Calculated properties

methylated a-SiO2 (SiOCH model) with 2.8 Si-CH3 and 1.4 OH per nm², reaction OH* + Hhfac → hfac* + H2O (Hhfac = hexafluoroacetylacetone (enol)), 1.45 nm² supercell, gas pressure 10 Pa by transition-state theory on HSE06-D3(BJ)//r2SCAN+rVV10 (remark: r2SCAN+rVV10 missed its lab check on sticking probabilities; one patch of a glass that a learned potential made; the slab may have a lower form) => Arrhenius activation energy of the reaction from the adsorbed state (250 °C) 1.21 eV, log10 of the rate constant of the reaction from the adsorbed state in s⁻¹ (250 °C) 1.0, log10 of the reverse rate constant in s⁻¹ (250 °C) 6.9, log10 of the reaction probability per collision (250 °C) -10.8